Calculated properties

Crystal  Symmetry  Case  Method  Result  expt.
lonsdaleite (carbon)  P6$_{3}$/mmc, #194  (10-11) face, slab thickness 8.7 Å, H-passivated  GLLB-SC  calculated minimum direct band gap 5.594 eV  bulk C (diamond, Fd-3m): smallest direct gap 7.4 eV (300 K)
ZrSiC$_{2}$(10-10) surface  P6$_{3}$mc, #186  film thickness 11.4 Å  r2SCAN meta-GGA  ⟨d$_{NN}$⟩ 1.935 Å; slab thickness d between the centres of the outermost atoms 11.15 Å; separation of the closest pair of atoms 1.790 Å  -
ordered W$_{0.5}$Mo$_{0.5}$O$_{3}$  Pm, #6  -  vdW-DF  average electron effective mass 0.92 m_e  -
Sc3InN4  R-3m  (11-20) surface, 4.9 Å film  optB88-vdW  electron work function 4.29 eV  -